DFT results

Calculations on HfTaMoNb2C5 [Imm2] with PET-MAD-S 1.6 (machine-learned potential) (remark: doubtful: the cell and its end members may not have kept one structure) yield a formation energy referenced to the Imm2 phases of HfTa₂Nb₂C₅ and HfMo₂Nb₂C₅ of -3.480 meV per atom.